## LuRuB4 in Pbam, r2SCAN structure, axes c < a < b
LAK results
a-axis ρ₀λ figure of merit in the constant-mean-free-path approximation: 27.4 ×10⁻¹⁶ Ω m²
ρλ along the b axis at constant λ: 31.6 ×10⁻¹⁶ Ω m²
resistivity–mean free path product for transport along c, constant-λ approximation: 35.8 ×10⁻¹⁶ Ω m²
ρ×λ figure of merit (constant mean free path, from the isotropic average of the conductivity tensor): 31.3 ×10⁻¹⁶ Ω m²